Within one-shot HSE06 on r2SCAN+rVV10 orbitals and geometries, an isolated slab with 6 metal-atom layers built from bulk non-polar Pbcn Hf0.5Zr0.5O2 in the (100) orientation (clean slab, Hf and Zr on alternating planes, indexed to a 4.9 × 5.7 × 5.2 Å bulk cell) (remark: not checked against measurements) is found to have a specific surface energy (mean of both faces) of 1.9 J m-2, an energy above the bulk monoclinic (P21/c) polymorph of 664.2 meV per cation and a total energy of the corresponding bulk phase relative to the bulk m-phase (P21/c) of 82.2 meV per cation.

Within LDA on r2SCAN+rVV10 geometries, a vacuum-separated HfO2 (101) slab containing 3 cation planes and constructed from the tetragonal structure (space group P42/nmc) (indexing cell 3.6 Å × 3.6 Å × 5.2 Å, H2O uptake of 4 per 45 Å² per side) (remark: the same calculation in r2SCAN+rVV10 missed its lab check; it may have no barrier to the lower form; only metastable) is found to have a specific surface energy (mean of both faces, relative to the crystal and free H2O at 0 K) of -0.7 J m-2 and a ΔE_ads per H2O vs. the bare slab (exothermic if negative) of -1.494 eV.

Within PBEsol on r2SCAN+rVV10 geometries, a substrate-free ZrO2 film with a thickness of 2 cation layers, cut parallel to the (100) plane of the polar Pca21 crystal (polar along c, each face carrying 2 × 2 F in place of 2 O per 26 Å²) (remark: not checked against measurements) is found to have a specific surface energy (mean of both faces, relative to the crystal and free HF and H2O at 0 K) of -1.0 J m-2, a formation energy relative to bulk monoclinic P21/c and gas-phase HF and H2O at 0 K of -778.9 meV per cation, a total energy of the corresponding bulk phase relative to the bulk m-phase (P21/c) of 52.3 meV per cation and an unsigned vacuum potential jump ΔV_vac between opposite faces of 0.00 eV.